Task: estimate the GGA-PBEsol result for Hf$_{2}$MoTl (Cmmm).
Answer: near-Fermi-level density of states (DOS, window half-width ≈ 0.4 eV) 0.581 states/eV per atom and max. Γ phonon freq. (computed cell) 206.7 cm-1

Task: estimate the GGA-PBEsol result for Ba2La2TeS3 (Cm).
Answer: near-Fermi-level density of states (DOS, window half-width ≈ 0.4 eV) 0.441 states/eV per atom, polycrystalline shear modulus in the Voigt-Reuss-Hill approximation 31.24 GPa, VRH-averaged elastic modulus E 79.47 GPa, max. Γ phonon freq. (computed cell) 228.3 cm-1, alloy formation enthalpy from the R-3m parent compounds BaLaTe$_{2}$ and BaLaS$_{2}$ 35.36 meV atom⁻¹ and Poisson's ratio (Voigt–Reuss–Hill average) 0.272

Task: estimate the r²SCAN result for Ti$_{2}$MoAl$_{3}$ (P2/m).
Answer: near-Fermi-level density of states (DOS, window half-width ≈ 0.4 eV) 0.591 states/eV per atom

Q: What does BEEF-vdW give for TaMo$_{3}$Se$_{7}$Te (P3m1) (at 4.5 GPa)?
A: The near-Fermi-level density of states (DOS, window half-width ≈ 0.4 eV) is 0.259 states/eV per atom.

Task: estimate the r²SCAN result for FeNi$_{5}$Zn$_{2}$C$_{2}$ (I4/mmm).
Answer: near-Fermi-level density of states (DOS, window half-width ≈ 0.4 eV) 0.599 states/eV per atom, max. Γ phonon freq. (computed cell) 827.0 cm-1 and alloy formation enthalpy from the Pm-3m parent compounds Fe$_{3}$ZnC and Ni$_{3}$ZnC 30.04 meV atom⁻¹

Q: What does revTPSS give for La$_{3}$SnO$_{2}$ (Fmmm)?
A: The near-Fermi-level density of states (DOS, window half-width ≈ 0.4 eV) is 0.433 states/eV per atom.

Q: What does LDA give for Sn$_{2}$PtWS$_{3}$Se$_{5}$ (Pm)?
A: The near-Fermi-level density of states (DOS, window half-width ≈ 0.4 eV) is 0.344 states/eV per atom.

Task: estimate the LDA result for MoAs (P-6m2).
Answer: near-Fermi-level density of states (DOS, window half-width ≈ 0.4 eV) 0.447 states/eV per atom and max. Γ phonon freq. (computed cell) 312.1 cm-1

Task: estimate the rSCAN result for Y$_{6}$Si$_{3}$Te$_{2}$S (C2/m).
Answer: near-Fermi-level density of states (DOS, window half-width ≈ 0.4 eV) 0.260 states/eV per atom

Task: estimate the r2SCAN+D4 result for Sr$_{2}$Au$_{4}$ZnAgAl$_{4}$ (C2/m) (at 1 GPa).
Answer: near-Fermi-level density of states (DOS, window half-width ≈ 0.4 eV) 0.300 states/eV per atom

Task: estimate the HISS result for Ni$_{4}$Mg$_{2}$In$_{5}$Sn (P-42m).
Answer: near-Fermi-level density of states (DOS, window half-width ≈ 0.4 eV) 0.356 states/eV per atom and alloy formation enthalpy from the P-43m parent compounds Ni$_{4}$Mg$_{3}$In$_{5}$ and Ni$_{4}$In$_{5}$Sn$_{3}$ -3.578 meV atom⁻¹

Q: What does GGA-PBEsol give for Mn$_{2}$CoNi (I-4m2) (remark: doubtful)?
A: The near-Fermi-level density of states (DOS, window half-width ≈ 0.4 eV) is 1.060 states/eV per atom, the spin polarisation of the electronic states near the Fermi level is -14.18 % and the largest single-site spin moment (m$_{max}$) is 2.386 μB.

Task: estimate the rMS-RPBEl result for Ta$_{4}$NbVN$_{6}$ (P-6).
Answer: near-Fermi-level density of states (DOS, window half-width ≈ 0.4 eV) 0.184 states/eV per atom

Task: estimate the M11-L result for AlB$_{2}$ (P6/mmm).
Answer: near-Fermi-level density of states (DOS, window half-width ≈ 0.4 eV) 0.120 states/eV per atom

Q: What does SCAN give for ordered Ba$_{0.25}$Sr$_{0.75}$Al$_{2}$ (P3m1)?
A: The near-Fermi-level density of states (DOS, window half-width ≈ 0.4 eV) is 0.468 states/eV per atom.

Task: estimate the r2SCAN-L result for Au6TeO6 (R-3).
Answer: near-Fermi-level density of states (DOS, window half-width ≈ 0.4 eV) 0.256 states/eV per atom

Task: estimate the r²SCAN result for RuPtAl$_{2}$ (P4/mmm).
Answer: near-Fermi-level density of states (DOS, window half-width ≈ 0.4 eV) 0.172 states/eV per atom, max. Γ phonon freq. (computed cell) 352.6 cm-1 and alloy formation enthalpy from the Pm-3m parent compounds RuAl and PtAl -161.8 meV atom⁻¹

Q: What does SCAN give for NiCuAg3 (Cm)?
A: The near-Fermi-level density of states (DOS, window half-width ≈ 0.4 eV) is 0.544 states/eV per atom.

Task: estimate the HSE06 result for W$_{2}$Nb$_{2}$SSe$_{7}$ (P3m1).
Answer: near-Fermi-level density of states (DOS, window half-width ≈ 0.4 eV) 0.334 states/eV per atom

Q: What does r²SCAN give for Li$_{3}$Rh$_{6}$SiGe$_{2}$ (Immm)?
A: The near-Fermi-level density of states (DOS, window half-width ≈ 0.4 eV) is 0.249 states/eV per atom, the max. Γ phonon freq. (computed cell) is 477.2 cm-1 and the alloy formation enthalpy from the Fm-3m parent compounds LiRh$_{2}$Ge and LiRh$_{2}$Si is 1.900 meV atom⁻¹.

Task: estimate the GGA-PBEsol result for W4SiC3 (Fmm2).
Answer: near-Fermi-level density of states (DOS, window half-width ≈ 0.4 eV) 0.254 states/eV per atom, polycrystalline shear modulus in the Voigt-Reuss-Hill approximation 181.0 GPa, VRH-averaged elastic modulus E 459.5 GPa, max. Γ phonon freq. (computed cell) 607.3 cm-1, alloy formation enthalpy from the P-6m2 parent compounds WC and WSi 340.0 meV atom⁻¹ and Poisson's ratio (Voigt–Reuss–Hill average) 0.269

Task: estimate the LDA result for Sn$_{3}$WSSe$_{7}$ (Pm).
Answer: near-Fermi-level density of states (DOS, window half-width ≈ 0.4 eV) 0.341 states/eV per atom

Task: estimate the r²SCAN result for TaZrSi (I4/mmm).
Answer: near-Fermi-level density of states (DOS, window half-width ≈ 0.4 eV) 0.580 states/eV per atom and max. Γ phonon freq. (computed cell) 396.2 cm-1

Q: What does r²SCAN give for Y6Ge3Se2S (C2/m) (+1.5% biaxial strain in the (001) plane, other dimensions held)?
A: The near-Fermi-level density of states (DOS, window half-width ≈ 0.4 eV) is 0.198 states/eV per atom, the strain energy per atom is 5.624 meV atom⁻¹ and the mean in-plane normal stress in the tension-positive convention is 2.417 GPa.

Q: What does r²SCAN give for NbMo$_{5}$ (P2/m)?
A: The near-Fermi-level density of states (DOS, window half-width ≈ 0.4 eV) is 0.518 states/eV per atom.

Task: estimate the GGA-PBEsol result for Ta3TiCo2 (Fmm2).
Answer: near-Fermi-level density of states (DOS, window half-width ≈ 0.4 eV) 1.028 states/eV per atom, max. Γ phonon freq. (computed cell) 312.0 cm-1 and alloy formation enthalpy from the I4/mcm parent compounds Ta$_{2}$Co and Ti$_{2}$Co 4.988 meV atom⁻¹

Q: What does HSE06 give for Ga$_{5}$Al$_{3}$N$_{7}$Sb (P3m1)?
A: The near-Fermi-level density of states (DOS, window half-width ≈ 0.4 eV) is 0.057 states/eV per atom.

Q: What does rVV10 give for ZrTaSn2S4Se4 (C2/m)?
A: The near-Fermi-level density of states (DOS, window half-width ≈ 0.4 eV) is 0.275 states/eV per atom and the alloy formation enthalpy from the P-3m1 parent compounds ZrSnS$_{2}$Se$_{2}$ and TaSnS$_{2}$Se$_{2}$ is -1.479 meV atom⁻¹.

Task: estimate the HSE06 result for Y$_{6}$C$_{2}$NO$_{3}$ (C2/m) (at 2 GPa).
Answer: near-Fermi-level density of states (DOS, window half-width ≈ 0.4 eV) 0.119 states/eV per atom

Q: What does LDA give for Ga$_{2}$Al$_{5}$P$_{4}$Bi$_{3}$ (R3m)?
A: The near-Fermi-level density of states (DOS, window half-width ≈ 0.4 eV) is 0.114 states/eV per atom.

Q: What does LDA (VWN) give for ZrWMo2Si8 (P4/mmm)?
A: The near-Fermi-level density of states (DOS, window half-width ≈ 0.4 eV) is 0.220 states/eV per atom.

Q: What does N12 give for TaIrRhAl (R3m)?
A: The near-Fermi-level density of states (DOS, window half-width ≈ 0.4 eV) is 0.895 states/eV per atom.